First-principles data

formula & symmetry & system & theory & remark & result \\
\hline
MgCdCo2Ni2In2 & P-4m2 & at 8 GPa & GGA-PBEsol & - & volumetric strain -5.282 % \\
UPO & P4/nmm & - & HSE06 & doubtful & N(E) within ~0.2 eV of E$_{F}$ 0.209 states/eV per atom; near-E$_{F}$ spin polarization 25.86 % \\
Ba2Cu4Zn3Ga & P-4m2 & - & GGA-PBEsol & - & calculated band gap E$_{g}$ 0.0 eV \\
V4Pt5Pd & P4/mmm & - & optB88-vdW & - & N(E) within ~0.2 eV of E$_{F}$ 0.782 states/eV per atom \\
V2RhNi & P4/mmm & - & HISS & - & lowest optical-branch frequency at the BZ center (negative for an imaginary mode) 113.3 cm-1 \\
barium orthogermanate & P2$_{1}$/c, monoclinic & at the lattice parameters of Sr$_{2}$GeO$_{4}$ & r²SCAN & - & ⟨d$_{NN}$⟩ 1.955 angstrom; mean first-shell distance at the Ba site 2.699 angstrom \\
Ir1 Pd1 Si2 & P4mm, tetragonal & - & GGA-PBEsol & without LO-TO splitting & maximum zone-center phonon frequency (no LO-TO splitting) 378 cm-1 \\
N2 S1 Te2 Y4 & C2/m, monoclinic & uniaxial [001] strain of +1.6% & GGA-PBEsol & - & atomic volume 23 A^3/atom \\